DFT results

HSE03 run on La2ZnHgHf2As6 (Pm) finished: density of states within about 0.4 eV of the Fermi level = 0.108 states/eV per atom
r2SCAN run on Hf1 Ni1 Si3 Zr1 (Amm2) finished: formation energy = -0.5 eV/atom
SCAN run on Hf2 Rh3 Y1 (P4/mmm) finished: volume = 18 Å³/atom
vdW-DF3-opt1 run on CsNaZnO2 (C2/c) finished: volume = 16 Å³/atom
optB88-vdW run on Sr4B2O6BrCl (P3m1) (remark: doubtful: it includes the strain energy of another functional's geometry) finished: formation energy = -3.1 eV/atom
PBEsol run on N6 Sc5 Y1 (Pmmm) finished: bulk modulus = 203 GPa
HSE06 run on Pb3 S1 Sn1 Te3 (R3m), -2% uniaxial strain along [0001] finished: calculated band gap = 0.8 eV
MACE-MPA-0 (machine-learned potential) run on Ru6Zn2Si3Ge (I4mm) finished: shear modulus (Hill average) = 95.05 GPa, Young's modulus (Hill average) = 248.7 GPa, highest zone-centre vibration of the computed cell = 332.7 cm⁻¹, Poisson's ratio (Hill average) = 0.308, longitudinal speed of sound in a polycrystal = 6.050 km/s, transverse speed of sound in a polycrystal = 3.185 km/s